| crystal | space group | case | functional | remark | workfunction [eV] |
|---|---|---|---|---|---|
| Ba(BF4)3(10-10) surface | No. 176 | terminated by 2 F (out of 3 F), with B, 2 F, 2 F, B, 3 F and F beneath | r2SCAN | The work function lies outside the usual range, so it may be wrong | 10.70 |
| ZrMn6Ge6(10-10) surface | No. 191 | terminated by 2 Ge, with 4 Mn beneath | r2SCAN | - | 4.53 |
| Y6Mg5Zn(100) surface | No. 65 | Y6Mg5Zn-terminated, with Y6Mg5Zn beneath | r2SCAN | - | 3.59 |
| ZrMnGe(101) surface | No. 62 | ZrGe-terminated, with Zr beneath | r2SCAN | - | 3.59 |
| MoZn6(100) surface | No. 225 | terminated by 4 Zn, with MoZn2 beneath | r2SCAN | - | 3.76 |
| Y3Mg3PdGa2(11-20) surface | No. 189 | terminated by 2 Mg, with PdGa2 beneath | r2SCAN | - | 3.76 |
| ZrAuZnSn(010) surface | No. 47 | AuSn-terminated, with ZrZn beneath | r2SCAN | - | 4.67 |
| Ba3Sc2Cr2As2O5(103) surface | No. 139 | terminated by O (out of CrO2), with Sc and O beneath | r2SCAN | - | 2.78 |